Simulation summary

formula  space group  theory  total magnetic moment per atom [Bohr magnetons per atom]
C₉H₈ClCoN₃O₃  Cc, monoclinic  r2SCAN+rVV10  0.12
Y₂CoRuSi₂  P-4m2, tetragonal  r2SCAN meta-GGA  0.01